[r2SCAN] InGaMgO₄ (R3m, No. 160), -1.6% biaxial strain in the (0001) plane: strain energy = 5.835 meV per atom, mean in-plane normal stress in the tension-positive convention = -5.060 GPa
[MACE-MPA-0 (machine-learned potential)] silver orthoarsenate (R3c, No. 161), +0.5% uniaxial strain along [11-20]: strain energy = 0.035 meV per atom, uniaxial stress (tension positive) = 0.152 GPa
[PBEsol] Mg₂LaTaO₆ (R-3, No. 148), +3% uniaxial strain along [11-20]: strain energy = 7.361 meV per atom, uniaxial stress (tension positive) = 6.379 GPa
[SevenNet-0 (machine-learned potential)] Pb₆SSe₄Te (P3m1, No. 156), +2.4% biaxial strain in the (0001) plane, other dimensions held: strain energy = 9.305 meV per atom, mean in-plane normal stress in the tension-positive convention = 1.993 GPa
[rigid-ion Morse (force field)] akimotoite (magnesium metasilicate) (R-3, No. 148), +1.5% biaxial strain in the (11-20) plane: strain energy = 3.604 meV per atom, mean in-plane normal stress in the tension-positive convention = 3.899 GPa
[PET-MAD-S 1.6+D3(BJ) (machine-learned potential)] CaBi₂O₆ (P-31m, No. 162), +1% biaxial strain in the (10-10) plane: strain energy = 1.250 meV per atom, mean in-plane normal stress in the tension-positive convention = 1.347 GPa
[PET-OMAD-S (machine-learned potential)] hexagonal niobium diboride, +4.5% shear strain between [1-100] and [11-20]: strain energy = 12.30 meV per atom, τ = 9.618 GPa
[PET-OMAD-S (machine-learned potential)] Ti₃NiS₆ (R-3, No. 148), +1.5% uniaxial strain along [1-100]: strain energy = 1.350 meV per atom, uniaxial stress (tension positive) = 1.794 GPa
[r2SCAN] La₄NiO₈ (Cmmm, No. 65), +1.5% shear strain between [010] and [001]: strain energy = -4.472 meV per atom, τ = 1.054 GPa
[GFN1-xTB (tight binding)] C₃Si (Pmma, No. 51), +1.5% biaxial strain in the (001) plane: strain energy = 5.975 meV per atom, mean in-plane normal stress in the tension-positive convention = 7.579 GPa
[SevenNet-l3i5 (machine-learned potential)] Mo₂Ga₂C (P6₃/mmc, No. 194), +1.6% uniaxial strain along [0001], other dimensions held: strain energy = 2.648 meV per atom, uniaxial stress (tension positive) = 3.427 GPa
[PET-OMAD-S (machine-learned potential)] MgCdZn₂S₄ (R3m, No. 160), +1.5% biaxial strain in the (0001) plane: strain energy = 3.292 meV per atom, mean in-plane normal stress in the tension-positive convention = 1.612 GPa
[SevenNet-0 (machine-learned potential)] CrFe₄Rh (F-43m, No. 216), +2.25% biaxial strain in the (001) plane: strain energy = 8.167 meV per atom, mean in-plane normal stress in the tension-positive convention = 4.940 GPa
[MEAM (force field)] D022 VPt₃, +1.2% biaxial strain in the (001) plane: strain energy = 6.031 meV per atom, mean in-plane normal stress in the tension-positive convention = 5.897 GPa
[GFN1-xTB (tight binding)] skippenite (Bi₂Se₂Te) (R-3m, No. 166), +2.4% uniaxial strain along [0001]: strain energy = 1.278 meV per atom, uniaxial stress (tension positive) = 0.599 GPa
[r2SCAN+rVV10] delafossite copper indium oxide (R-3m, No. 166), +2.25% shear strain between [0001] and [11-20]: strain energy = 0.375 meV per atom, τ = 0.396 GPa
[PET-MAD-S 1.6 (machine-learned potential)] calcium hydride (Fm-3m, No. 225), +1% biaxial strain in the (001) plane: strain energy = 0.711 meV per atom, mean in-plane normal stress in the tension-positive convention = 0.899 GPa
[r2SCAN+D3(BJ)] HfSe3 (P21/m), -1% uniaxial strain along [100]: strain energy = 0.834 meV per atom, uniaxial stress (tension positive) = -1.090 GPa
[rev-vdW-DF2] CdAl₂SnO₆ (P-3m1, No. 164), +1% biaxial strain in the (0001) plane: strain energy = 0.945 meV per atom, mean in-plane normal stress in the tension-positive convention = 0.929 GPa
[SevenNet-0 (machine-learned potential)] niobium(IV) carbide (P-6m2, No. 187), -0.8% uniaxial strain along [0001]: strain energy = 1.116 meV per atom, uniaxial stress (tension positive) = -3.751 GPa
[r2SCAN] cubic inverse perovskite Ca₃GeO, +1% biaxial strain in the (001) plane: strain energy = 1.802 meV per atom, mean in-plane normal stress in the tension-positive convention = 1.509 GPa
[r2SCAN] Ti₃Te₄ (R-3, No. 148), +1% biaxial strain in the (0001) plane: strain energy = 0.697 meV per atom, mean in-plane normal stress in the tension-positive convention = 0.387 GPa
[r2SCAN+D3(BJ)] C₆H₆IP (P2₁/m, No. 11), -1.6% uniaxial strain along [010]: strain energy = 0.170 meV per atom, uniaxial stress (tension positive) = -0.262 GPa
[PET-OMAD-S (machine-learned potential)] Be4Zn2Se5Te (P3m1), +1% biaxial strain in the (0001) plane: strain energy = 1.785 meV per atom, mean in-plane normal stress in the tension-positive convention = 1.438 GPa